DFT results

amorphous indium silicon oxide (In:Si = 14:1 in atomic ratio) with interstitial hydrogen, model 2 (152 atoms/cell), Fermi level at E$_{C}$, reservoir ½H$_{2}$ by HSE06 hybrid DFT (remark: a learned potential made the glass; not checked against measurements) → formation energy at the most stable site (charge +1) -1.48 eV, formation energy at the most stable site (charge -1, counting only the hydride at -1) 1.20 eV